crystal, symmetry, case, method, remark, result
TiCrAlC, P-6m2, "(11-20) facet, 7.3-Å-thick slab", PBEsol, -, surface energy 2.68 J/m2
C14 Be₂Re, -, "(10-10) facet, 3.8-Å-thick slab", HISS, -, work function 4.76 eV
Rh₂Co₅Ni, R3m, -, PBEsol, -, enthalpy of formation 0.08 eV atom⁻¹
CaCu₄SbAs, Cmmm, -, r2SCAN, -, theoretical bandgap energy 0.00 eV
Hf3ZrW4Ag4, I4mm, -, r2SCAN, -, density of states within about 0.4 eV of the Fermi energy 0.449 states/eV per atom; formation energy referenced to the P4/nmm phases of HfWAg and ZrWAg 2.037 meV atom⁻¹
NaCuC₂, P4/mmm, "(110) facet, 7.9-Å-thick slab", HLE17, -, EA 3.72 eV
Cs₂In₃, I4/mmm, -, LDA, doubtful: it includes the strain energy of another functional's geometry, enthalpy of formation -0.23 eV atom⁻¹
Zr₂TiZn₃, P4/mmm, "(101) facet, 12.2-Å-thick slab", LDA, -, work function 4.17 eV
TiMnCoSn, F-43m, -, PBEsol, -, density of states within about 0.4 eV of the Fermi energy 0.611 states/eV per atom
Ti₄Ir₃, P6₃/m, "(10-10) facet, 12.9-Å-thick slab", optB88-vdW, doubtful: it includes the strain energy of another functional's geometry, surface energy 2.62 J/m2
Ti₂TaNbC₄, P4mm, "Hf_Ti center (site 1 of 2), 1/8 substitution", PBEsol, -, density of states within about 0.4 eV of the Fermi energy 0.284 states/eV per atom
Mg₃ZnSi₄N₈, C2, -, GW (G0W0@r2SCAN), -, theoretical bandgap energy 4.80 eV